crystal; symmetry; case; functional; result
Cd4S3Se; R-3m; Br substituting for S (site 2 of 2), 1 in 12; PBE; density of states within about 0.4 eV of the Fermi energy 0.059 states/eV per atom
NiAs-type NiTe; P6_3/mmc, hexagonal; (11-20) face, thickness t = 9.9 Å; PBEsol; surface energy σ 0.72 J m⁻²